monoclinic Pt2Ge2TeS (P21); r2SCAN; mean distance from Te to its 4 nearest neighbours 2.625 Å; mean distance from S to its 4 nearest neighbours 2.529 Å
monoclinic BeMg3SeTe2S (Cm); r2SCAN; mean distance from Te to its 4 nearest neighbours 2.695 Å; mean distance from S to its 4 nearest neighbours 2.457 Å
triclinic Cd2Hg4TeS3Se2 (P1); r2SCAN; mean distance from Te to its 4 nearest neighbours 2.809 Å
monoclinic ordered MgTe0.75S0.25 (Cm); HSE06; mean distance from Te to its 4 nearest neighbours 2.777 Å; mean distance from S to its 4 nearest neighbours 2.533 Å
monoclinic Cd4Hg2S3Te2Se (Cm); r2SCAN; mean distance from Te to its 4 nearest neighbours 2.796 Å; mean distance from Se to its 4 nearest neighbours 2.680 Å